{"formula": "silicon carbide", "sg": "P-6m2, hexagonal", "xc": "PBE", "remark": "doubtful: it includes the strain energy of another functional's geometry", "energy difference ΔE with respect to the P3m1 phase [meV atom⁻¹]": 1304}
{"formula": "zinc-blende ZnS", "sg": "F-43m", "xc": "PET-OMat-S (machine-learned potential)", "energy difference ΔE with respect to the P3m1 phase [meV atom⁻¹]": -0.40}
{"formula": "wurtzite germanium carbide", "sg": "P63mc, hexagonal", "case": "from an initial WZ structure", "xc": "PBEsol+D3(BJ)", "energy difference ΔE with respect to the P3m1 phase [meV atom⁻¹]": 2.38}
{"formula": "Mg3ZnO4", "sg": "Cmmm", "xc": "PBEsol", "remark": "doubtful: it includes the strain energy of another functional's geometry", "energy difference ΔE with respect to the P3m1 phase [meV atom⁻¹]": -76.41}